Computed values

clean Si(001)-2×1 having a lone germanium atom in the subsurface position just under the site, reaction SiH4(g) → SiH3* + H* (dissociative adsorption) at the two atoms of one dimer (bare Si and bare Si), 2.36 nm² cell | transition-state theory on RPBE//r2SCAN+rVV10 (remark: r2SCAN+rVV10 missed its lab check on barriers) | log10(rate/s⁻¹) per free site from the gas at 1 Torr, 400 °C 0.2 | log10(rate/s⁻¹) per free site from the gas at 1 Torr, 600 °C 0.9 | log10(rate/s⁻¹) per free site from the gas at 1 Torr, 800 °C 1.3 | log10(rate/s⁻¹) per free site from the gas at 1 Torr, 1000 °C 1.7
α-cristobalite SiO₂(101) with mixed OSiMe3/OH termination (2.4 and 2.4 nm⁻², respectively), etch step (*O)Si(CH3)3 + HCl(g) → *OH + SiCl(CH3)3(g) (HCl breaking the last Si-O back bond), 1.63 nm² cell | transition-state theory on rev-vdW-DF2//r2SCAN+rVV10 (remark: r2SCAN+rVV10 missed its lab check on barriers) | log10(rate/s⁻¹) per free site, from the gas at 1 Torr and 25 °C -20.4 | log10(rate/s⁻¹) per free site, from the gas at 1 Torr and 250 °C -10.8 | log10(rate/s⁻¹) per free site, from the gas at 1 Torr and 600 °C -5.6 | log10 k_ads→TS (s⁻¹) at 25 °C, adsorbed state as reactant -17.4 | log10 k_ads→TS (s⁻¹) at 250 °C, adsorbed state as reactant -4.9 | log10 k_ads→TS (s⁻¹) at 600 °C, adsorbed state as reactant 1.8
Si(100)-(2×1), with one F on each dimer atom, etch step (*Si)2SiF2 + HCl(g) → (*Si)SiClF2 + *SiH (HCl breaking the Si-Si back bond; once the site has reacted with 1 F2), 1.18 nm² cell | transition-state theory on HSE06-D3(BJ)//r2SCAN+rVV10 with a ωB97M-V cluster correction (remark: r2SCAN+rVV10 missed its lab check on barriers) | log10(r/s⁻¹) for barrier crossing per vacant site from the gas at 1 Torr and 25 °C -27.7 | log10(r/s⁻¹) for barrier crossing per vacant site from the gas at 1 Torr and 250 °C -14.6 | log10(r/s⁻¹) for barrier crossing per vacant site from the gas at 1 Torr and 600 °C -7.4 | log10 of the elementary-step rate constant in s⁻¹ from the adsorbed state at T = 25 °C -21.3 | log10 of the elementary-step rate constant in s⁻¹ from the adsorbed state at T = 250 °C -7.1
bare amorphous HfO2, etch step *Hf + *OH + HBr(g) → *Hf-Br + H2O(g) (HBr turning OH into H2O; once the site has reacted with 1 HBr), 1.19 nm² cell | transition-state theory on rev-vdW-DF2//r2SCAN+rVV10 (remark: not checked against measurements; one patch of a glass that a learned potential made; the barrier may be largely the molecule's release from another site; the products lie above the transition state) | log10(rate/s⁻¹) per free site, from the gas at 1 Torr and 25 °C -11.5 | log10(rate/s⁻¹) per free site, from the gas at 1 Torr and 250 °C -5.5 | log10(rate/s⁻¹) per free site, from the gas at 1 Torr and 600 °C -2.2 | log10 k_ads→TS (s⁻¹) at 25 °C, adsorbed state as reactant -11.1 | log10 k_ads→TS (s⁻¹) at 250 °C, adsorbed state as reactant -0.9 | log10 k_ads→TS (s⁻¹) at 600 °C, adsorbed state as reactant 4.5
otherwise H-terminated 4H-SiC(0001̄), reaction SiH4(g) → SiH3* + H* (dissociative adsorption) at two neighbouring top atoms (bare C and bare C), 0.98 nm² cell | transition-state theory on rev-vdW-DF2//r2SCAN+rVV10 (remark: r2SCAN+rVV10 missed its lab check on barriers; a spin crossing wasn't calculated; its electronic state is in doubt) | log10(rate/s⁻¹) per free site from the gas at 1 Torr, 1100 °C 4.2 | log10(rate/s⁻¹) per free site from the gas at 1 Torr, 1350 °C 4.2 | log10(rate/s⁻¹) per free site from the gas at 1 Torr, 1600 °C 4.2
fluorinated (0001)-oriented alpha-phase Al₂O₃, fluorine areal density 15.3×10¹⁴ cm⁻², ligand transfer F* + SiCl4 → Cl* + SiFCl3, which hands Cl to a top Al atom (originally bonded to 3 O and 3 F; already with 1 Cl in place of as many F), 1.37 nm² cell | transition-state theory on ωB97M-V//r2SCAN+rVV10 (remark: r2SCAN+rVV10 missed its lab check on barriers; a higher saddle may lie on the way; a surface atom is also pulled from its site) | log10(rate/s⁻¹) per free site, from the gas at 1 Torr and 150 °C -28.0 | log10(rate/s⁻¹) per free site, from the gas at 1 Torr and 250 °C -22.1 | log10(rate/s⁻¹) per free site, from the gas at 1 Torr and 350 °C -18.2 | log10 k_ads→TS (s⁻¹) at 150 °C, adsorbed state as reactant -20.7 | log10 k_ads→TS (s⁻¹) at 250 °C, adsorbed state as reactant -14.2 | log10 k_ads→TS (s⁻¹) at 350 °C, adsorbed state as reactant -9.8
Ge(111) surface with each topmost Ge atom bonded to one Cl atom, etch step (*Ge)3GeCl + H2O(g) → (*Ge)3Ge(OH) + HCl(g) (H2O replacing Cl), 1.25 nm² cell | transition-state theory on HSE06-D3(BJ)//r2SCAN+rVV10 (remark: r2SCAN+rVV10 missed its lab check on barriers) | log10(r/s⁻¹) for barrier crossing per vacant site from the gas at 1 Torr and 25 °C -12.3 | log10(r/s⁻¹) for barrier crossing per vacant site from the gas at 1 Torr and 250 °C -6.4 | log10(r/s⁻¹) for barrier crossing per vacant site from the gas at 1 Torr and 600 °C -3.2 | log10 of the elementary-step rate constant in s⁻¹ from the adsorbed state at T = 25 °C -5.9
β-Si₃N₄(0001) with mixed NH₂ (6.0 per nm²) and NH (6.0 per nm²) termination, reaction N-Hf(NH2)(NEtMe)2* + NH3 → N-Hf(NH2)2(NEtMe)* + HNEtMe (co-reactant's ligand exchange; following N-H* + Hf(NEtMe)4 → N-Hf(NEtMe)3* + HNEtMe and then N-Hf(NEtMe)3* + NH3 → N-Hf(NH2)(NEtMe)2* + HNEtMe; the grafted Hf is bonded to one NH and one NH2 of the surface), 1.50 nm² cell | transition-state theory on RPBE//r2SCAN+rVV10 (remark: r2SCAN+rVV10 missed its lab check on barriers; the products lie above the transition state) | log10(rate/s⁻¹) per free site from the gas at 1 Torr, 100 °C -3.1 | log10(rate/s⁻¹) per free site from the gas at 1 Torr, 200 °C -2.0 | log10(rate/s⁻¹) per free site from the gas at 1 Torr, 300 °C -1.3 | log10(rate/s⁻¹) per free site from the gas at 1 Torr, 400 °C -0.7